First-principles data

We ran r2SCAN on YFeGe₂ (space group P2₁/m) and found that its electrons per atom (filled shells, Ge 4p) is 2.9 and its band centre from the Fermi level (filled shells, Ge 4p) is -3.44 eV.
We ran r2SCAN on Sc₂ZrSnB (space group P4/mmm) and found that its electrons per atom (filled shells, Sc 3d) is 1.8, its band centre from the Fermi level (filled shells, Sc 3d) is -1.92 eV, its electrons per atom (filled shells, Zr 4d) is 3.0, its band centre from the Fermi level (filled shells, Zr 4d) is -2.13 eV, its electrons per atom (filled shells, Sn 5s) is 1.4 and its band centre from the Fermi level (filled shells, Sn 5s) is -7.76 eV.
When La₄PdIn₁₂ (space group Im-3m) is calculated with r2SCAN, the electrons per atom (filled shells, La 5d) is 2.4, the band centre from the Fermi level (filled shells, La 5d) is -2.11 eV, the electrons per atom (filled shells, La 4f) is 0.1, the band centre from the Fermi level (filled shells, La 4f) is -1.19 eV, the electrons per atom (filled shells, Pd 4d) is 9.3 and the band centre from the Fermi level (filled shells, Pd 4d) is -3.35 eV.
When Sc₂CrSbO₈ (space group Cmmm) is calculated with r²SCAN+U, the electrons per atom (filled shells, Sc 3d) is 1.1, the band centre from the valence band top (filled shells, Sc 3d) is -3.19 eV, the electrons per atom (filled shells, Cr 3d) is 3.8, the band centre from the valence band top (filled shells, Cr 3d) is -3.81 eV, the electrons per atom (filled shells, Sb 5s) is 0.7 and the band centre from the valence band top (filled shells, Sb 5s) is -8.13 eV.
When CsRh(SeO₄)₂ (space group P-3) is calculated with r2SCAN, the electrons per atom (filled shells, O 2p) is 4.8 and the band centre from the valence band top (filled shells, O 2p) is -3.73 eV.
When Tl₄MgNi₄O₁₂ (space group P1) is calculated with r²SCAN+U, the electrons per atom (filled shells, O 2p) is 5.0 and the band centre from the valence band top (filled shells, O 2p) is -2.73 eV.
When La2HfN2Se2 (space group I4/mmm) is calculated with r2SCAN, the electrons per atom (filled shells, La 5d) is 1.4, the band centre from the valence band top (filled shells, La 5d) is -2.88 eV, the electrons per atom (filled shells, La 4f) is 0.2, the band centre from the valence band top (filled shells, La 4f) is -1.88 eV, the electrons per atom (filled shells, Hf 5d) is 2.0 and the band centre from the valence band top (filled shells, Hf 5d) is -3.25 eV.
We ran r2SCAN on Y2MnGaC (space group P4/mmm) and found that its electrons per atom (filled shells, Y 4d) is 2.0, its band centre from the Fermi level (filled shells, Y 4d) is -2.39 eV, its electrons per atom (filled shells, Mn 3d) is 5.5, its band centre from the Fermi level (filled shells, Mn 3d) is -3.04 eV, its electrons per atom (filled shells, Ga 4s) is 1.2 and its band centre from the Fermi level (filled shells, Ga 4s) is -6.28 eV.
When KBaAsS3 (space group P21/c) is calculated with r²SCAN+rVV10, the electrons per atom (filled shells, K 3p) is 6.0, the band centre from the valence band top (filled shells, K 3p) is -13.43 eV, the electrons per atom (filled shells, Ba 5p) is 6.0, the band centre from the valence band top (filled shells, Ba 5p) is -12.07 eV, the electrons per atom (filled shells, As 4s) is 1.7 and the band centre from the valence band top (filled shells, As 4s) is -10.59 eV.
When CaRh4In6 (space group I-42m) is calculated with r2SCAN, the electrons per atom (filled shells, Rh 4d) is 8.5, the band centre from the Fermi level (filled shells, Rh 4d) is -2.04 eV, the electrons per atom (filled shells, In 5s) is 1.2, the band centre from the Fermi level (filled shells, In 5s) is -5.32 eV, the electrons per atom (filled shells, In 5p) is 1.9 and the band centre from the Fermi level (filled shells, In 5p) is -2.83 eV.
When Sc₄Al₃Sn (space group Pmm2) is calculated with r2SCAN, the electrons per atom (filled shells, Sc 3d) is 1.8, the band centre from the Fermi level (filled shells, Sc 3d) is -1.25 eV, the electrons per atom (filled shells, Al 3p) is 2.6, the band centre from the Fermi level (filled shells, Al 3p) is -2.06 eV, the electrons per atom (filled shells, Sn 5s) is 1.3 and the band centre from the Fermi level (filled shells, Sn 5s) is -7.86 eV.
We ran r²SCAN+rVV10 on C₁₅H₉Br₃N₂O₄S (space group P-1) and found that its electrons per atom (filled shells, C 2p) is 2.7, its band centre from the valence band top (filled shells, C 2p) is -5.21 eV, its electrons per atom (filled shells, H 1s) is 0.6, its band centre from the valence band top (filled shells, H 1s) is -6.55 eV, its electrons per atom (filled shells, O 2p) is 4.7 and its band centre from the valence band top (filled shells, O 2p) is -3.93 eV.